Task: estimate the r2SCAN result for PdCu6Ga (P-6m2).
Answer: Cu–Cu nearest-neighbor distance 2.53 Å, shortest Cu–Ga distance 2.59 Å and shortest Pd–Cu distance 2.59 Å

Q: What does HSE06 give for RbLiPdF6 (P312, trigonal)?
A: The calculated band gap is 4.61 eV.

Q: What does r2SCAN give for Pr4C2Cl5 (Immm, orthorhombic)?
A: The free-carrier plasma energy without interband screening is 1.97 eV, the unscreened plasma energy (minimum over polarisation directions) is 0.40 eV, the lowest bulk plasmon energy is 1.22 eV, the transparency window width above the plasmon energy is 0.49 eV, the percentage of solar radiation absorbed by an opaque slab is 70 % and the visible light transmission (VLT) through a 10 nm film is 53 %.

Q: What does r2SCAN give for Rb2KCuO2 (Pnnm, orthorhombic)?
A: The a-axis electron effective mass is 0.69 m0, the electron effective mass me* along the b direction is 0.79 m0 and the electron effective mass along [001] is 0.87 m0.